Calculated properties

PBEsol gives monoclinic Ni6Pt2GeSi3 (Pm) a cell volume per atom of 11.9 Å^3/atom.
PBE gives tetragonal ZrCo2Si6 (I4/mmm) a calculated VBM–CBM gap of 0.00 eV.
rSCAN gives SnGeSi2O8 (Pmmm) (+0.8% uniaxial strain along [010]) a cell volume per atom of 9.3 Å^3/atom.
PBEsol gives tetragonal TiHfSr2O6 (P4/mmm) (biaxially strained by +2% in the (001) plane) (remark: doubtful) a strain-induced change in total energy of 11.72 meV/atom.
PBEsol predicts that hexagonal HgKSb (P6_3/mmc) (uniaxial strain ε = -3% along [1-100]) has a cell volume per atom of 33.5 Å^3/atom.
PBEsol gives orthorhombic FePI (Pmn2_1) (uniaxial strain ε = +1% along [010]) (remark: without LO-TO splitting) a highest optical phonon frequency at Γ of 398 cm-1.
r2SCAN predicts that MnO2 (P42nm) (+1% uniaxial strain along [110]) has a net magnetic moment μ of 0.00 μB/atom.
revPBE predicts that orthorhombic W3Ta2CN4 (Amm2) (uniaxial strain ε = +0.5% along [001]) has a calculated VBM–CBM gap of 0.00 eV.
optB88-vdW gives orthorhombic ordered PbS0.5Se0.5 (Pmmn) (external pressure of 1.5 GPa) a cell volume per atom of 28.7 Å^3/atom.
HSEsol gives a 2D slab of InSbSTe2 (remark: doubtful) a VBM depth below vacuum of 5.85 eV.
RPBE predicts that monoclinic AlYInN3 (P2_1) (remark: doubtful: it includes the strain energy of another functional's geometry) has a ΔE_f of -0.74 eV/atom.
Measurements on unstrained CsI (CsCl type, Pm-3m) find a density of 4.51 g/cm³. PBEsol gives CsI (Fm-3m) (-1.5% biaxial strain in the (001) plane) a crystal density of 3.969 g/cc, an average nearest-neighbor distance of 3.765 Å, a d_min(Cs–first shell) of 3.765 Å, a maximum distance from Cs to its first-shell neighbors of 3.834 Å and an out-of-plane strain normal to (001) of 0.316 %.
PW91 predicts that NaGaOS (P3m1) (remark: doubtful) has a Fermi velocity averaged over the Fermi surface of 3.152 10⁵ m/s.
PBEsol gives orthorhombic Y2Se2HI (Pmm2) (biaxially strained by -1.5% in the (010) plane) an a-axis length of 3.706 Å, a unit-cell parameter b of 3.889 Å, a lattice parameter c of 9.431 Å, a crystal density of 5.664 g/cc, an average nearest-neighbor distance of 2.526 Å and a d_min(I–first shell) of 2.962 Å.
SevenNet-l3i5 (machine-learned potential) predicts that PbZnTe2 (R-3m) has a c11 of 44.35 GPa, a c12 of 52.05 GPa, a c13 of 30.87 GPa, a c33 of 66.76 GPa and a c44 of -4.90 GPa.
PBE predicts that trigonal Ru6TiGe3Si3 (P3m1) has an average DOS within approximately ±0.4 eV of the Fermi level of 0.860 states/eV per atom, a spin polarization near the Fermi level of -4.24 % and a maximum site-projected spin moment of 0.609 μB.